Task: estimate the r²SCAN+rVV10 result for LiTlMoF<sub>6</sub> (space group P312, trigonal).
Answer: density of states N(E) averaged over approximately E<sub>F</sub> ± 0.2 eV 0.600 states/eV per atom, electron spin polarization in an energy window around E<sub>F</sub> 100 % and largest atomic spin magnetic moment 1.297 μ_B

Task: estimate the DFT (PBEsol) result for Pt3Pd5 (space group R-3m) (on the lattice of Pt3Ag5) (remark: doubtful).
Answer: density of states N(E) averaged over approximately E<sub>F</sub> ± 0.2 eV 2.199 states/eV per atom

Q: What does AM05 give for SrRhSn (space group P4/nmm, tetragonal) (remark: doubtful: the result may owe much to the strain of another method's geometry)?
A: The density of states N(E) averaged over approximately E<sub>F</sub> ± 0.2 eV is 0.853 states/eV per atom.

Q: What does HSE06 hybrid DFT give for Mo<sub>3</sub>Ru<sub>2</sub>Cu (space group P4/mmm, tetragonal)?
A: The density of states N(E) averaged over approximately E<sub>F</sub> ± 0.2 eV is 0.768 states/eV per atom.

Task: estimate the r2SCAN meta-GGA result for NbRuCu<sub>4</sub> (space group F-43m, cubic).
Answer: density of states N(E) averaged over approximately E<sub>F</sub> ± 0.2 eV 0.563 states/eV per atom, free-carrier plasma energy averaged over all directions 3.155 eV and direction-averaged ρλ 15.20 10⁻¹⁶ Ω m²

Task: estimate the mBEEF result for ScRhAu<sub>2</sub> (space group P4/mmm, tetragonal) (-3% uniaxial strain along [110]).
Answer: density of states N(E) averaged over approximately E<sub>F</sub> ± 0.2 eV 0.113 states/eV per atom and uniaxial tensile stress (negative in compression) -6.973 GPa

Q: What does BEEF-vdW give for W<sub>2</sub>TaNbC<sub>4</sub> (space group Pmmm, orthorhombic) (on the lattice of Ti2TaNbC4)?
A: The density of states N(E) averaged over approximately E<sub>F</sub> ± 0.2 eV is 0.421 states/eV per atom.

Q: What does r²SCAN+SOC give for HfTaGaC (space group P-3m1, trigonal) (-0.5% biaxial strain in the (11-20) plane)?
A: The density of states N(E) averaged over approximately E<sub>F</sub> ± 0.2 eV is 0.288 states/eV per atom, the energy relative to the unstrained structure is 0.885 meV/atom and the average in-plane stress (tensile positive) is -1.843 GPa.

Task: estimate the DFT (PBEsol) result for Ni<sub>2</sub>AuZn<sub>3</sub> (space group P4/mmm, tetragonal).
Answer: density of states N(E) averaged over approximately E<sub>F</sub> ± 0.2 eV 0.389 states/eV per atom, shear modulus (VRH average) 44.23 GPa, Young's modulus E in the Hill approximation 121.4 GPa, second-order elastic constant C<sub>11</sub> 227.1 GPa, second-order elastic constant C<sub>12</sub> 114.8 GPa and second-order elastic constant C<sub>13</sub> 144.5 GPa

Q: What does TM give for CoNiZn2 (space group P4/mmm)?
A: The density of states N(E) averaged over approximately E<sub>F</sub> ± 0.2 eV is 0.477 states/eV per atom, the mean magnitude of the group velocity on the Fermi surface is 4.450 10⁵ m/s, the electron spin polarization in an energy window around E<sub>F</sub> is -39.45 % and the largest atomic spin magnetic moment is 1.301 μ_B.

Q: What does HSE06 hybrid DFT give for NbNi<sub>4</sub>Ga (space group C2/m, monoclinic) (-1% biaxial strain in the (010) plane) (remark: doubtful: it relaxed to a cell whose proportions differ from the given one's by over 8%)?
A: The density of states N(E) averaged over approximately E<sub>F</sub> ± 0.2 eV is 0.465 states/eV per atom, the energy relative to the unstrained structure is 1.071 meV/atom and the average in-plane stress (tensile positive) is -1.134 GPa.

Task: estimate the vdW-DF2 result for RhNiAs (space group F-43m, cubic).
Answer: density of states N(E) averaged over approximately E<sub>F</sub> ± 0.2 eV 0.625 states/eV per atom and mean magnitude of the group velocity on the Fermi surface 4.069 10⁵ m/s

Q: What does SG4 give for Au7Cu (space group Fm-3m)?
A: The density of states N(E) averaged over approximately E<sub>F</sub> ± 0.2 eV is 0.314 states/eV per atom.

Task: estimate the DFT-LDA result for CuPtO<sub>3</sub> (space group R-3, rhombohedral).
Answer: density of states N(E) averaged over approximately E<sub>F</sub> ± 0.2 eV 0.787 states/eV per atom

Q: What does TPSS give for SrIr<sub>2</sub>Si<sub>2</sub> (space group I4/mmm, tetragonal)?
A: The density of states N(E) averaged over approximately E<sub>F</sub> ± 0.2 eV is 0.275 states/eV per atom.

Q: What does DFT-LDA give for Mg2Cu3S4Te (space group R3m) (+3% uniaxial strain along [0001])?
A: The density of states N(E) averaged over approximately E<sub>F</sub> ± 0.2 eV is 0.579 states/eV per atom, the energy relative to the unstrained structure is 4.766 meV/atom and the uniaxial tensile stress (negative in compression) is 2.635 GPa.